Crystal & Symmetry & Case & Theory & Remark & Result & expt. \\
\hline
YAl$_{3}$B$_{2}$N$_{6}$ & P3m1, no. 156 & - & GGA-PBEsol & - & V/N 10.4 Å³ per atom & - \\
GaSbP$_{2}$ & P3m1, no. 156 & - & PET-OMat-S (machine-learned potential) & - & V/N 26.4 Å³ per atom & - \\
Fe$_{2}$Pd & P-6m2, no. 187 & - & r²SCAN & - & total magnetic moment per atom 2.11 μB per atom & - \\
Cs$_{2}$HfS$_{3}$ & P2$_{1}$/m, no. 11 & uniaxial strain ∥ [001]: -2.25% & SevenNet-l3i5 (machine-learned potential) & - & V/N 30.2 Å³ per atom & - \\
GeSi2O6 & C2/c & on the lattice of SnSi2O6 & GGA-PBE & doubtful & hole effective mass (harmonic mean over directions) 3.445 m_0 & - \\
strontium titanate (SrTiO$_{3}$) & P4/mbm, no. 127 & (110) plane strained biaxially by +1.6% & LDA & - & total energy per atom referenced to zero strain 7.603 meV per atom; mean biaxial stress (tension positive) 6.347 GPa & - \\
Sn$_{2}$Pb$_{3}$Si$_{3}$ & Pm, no. 6 & - & LDA & - & ΔE$_{f}$ 0.27 eV/atom & - \\
tungsten mononitride (WN) & P6$_{3}$mc, no. 186 & - & PET-MAD-S 1.6 (machine-learned potential) & - & stiffness matrix element C44 57.18 GPa & - \\
h-boron nitride & - & uniaxial strain ∥ [11-20]: -2.4% & revPBE & doubtful & hole effective mass (harmonic mean over directions) 0.917 m_0 & - \\
WMo & Cmme, no. 67 & (001) plane strained biaxially by +1.6% & SevenNet-0 (machine-learned potential) & - & total energy per atom referenced to zero strain 3.358 meV per atom; mean biaxial stress (tension positive) 1.763 GPa & - \\
InBAsSb & Pmm2 & +1% biaxial strain in the (001) plane, other dimensions held & PBE+D3 & - & computed E$_{gap}$ 0.00 eV & - \\
L12 FePt$_{3}$ & - & - & LDA & not the ground state & total magnetic moment per atom 0.98 μB per atom & FePt3 (disordered, Fm-3m): saturation moment per atom 1 μB (disordered by plastic deformation, 24.9 at.% Fe) \\
Ni$_{2}$Fe$_{3}$ & Immm, no. 71 & - & GGA-PBE & - & V/N 11.4 Å³ per atom & - \\
HfSn$_{3}$O$_{8}$ & P-42m, no. 111 & - & PBE0 & - & computed E$_{gap}$ 4.10 eV & - \\
FeMnCdPb & P4mm & - & LDA & - & total magnetic moment per atom 1.45 μB per atom & - \\
WGeO$_{4}$ & Cmmm, no. 65 & - & GGA-PBEsol & - & density of states within about 0.2 eV of the Fermi energy 0.285 states/eV per atom & - \\
CdHgSe$_{2}$ & P-4m2, no. 115 & at 1 GPa & GGA-PBEsol & - & V/N 28.6 Å³ per atom & - \\
ZrTi2N3 & P-3m1 & at 2.5 GPa & PET-OMat-S (machine-learned potential) & - & V/N 10.4 Å³ per atom & - \\
scandium aluminate (ScAlO$_{3}$) & Imma, no. 74 & - & LDA & doubtful: it includes the strain energy of another functional's geometry & ΔE$_{f}$ -3.65 eV/atom & - \\
YSc$_{2}$Al$_{3}$N$_{6}$ & C2/m, no. 12 & (001) plane strained biaxially by -1% & LDA & - & computed E$_{gap}$ 0.79 eV & - \\
LaY$_{2}$LuO$_{6}$ & P3m1, no. 156 & uniaxial strain ∥ [0001]: +1.5% & GGA-PBE & - & average Poisson strain -0.371 % & - \\
In$_{4}$Ga$_{2}$P$_{3}$Sb$_{3}$ & P3m1, no. 156 & - & GGA-PBEsol & - & crystallographic density D$_{x}$ 5.245 g/cm^3; avg. NN distance r$_{NN}$ 2.560 Å; unit-cell edge length a 4.285 Å; length of lattice vector c 21.05 Å; Ga-site bond length averaged over the 4 nearest neighbours 2.599 Å & - \\
Ba$_{3}$Zr$_{2}$TiO$_{9}$ & P4/mmm, no. 123 & uniaxial strain ∥ [110]: +1% & r²SCAN & - & computed smallest direct gap 2.395 eV & - \\
TiNbN2 & P2/m & +0.8% biaxial strain in the (001) plane & PET-OMat-S (machine-learned potential) & - & V/N 10.4 Å³ per atom & - \\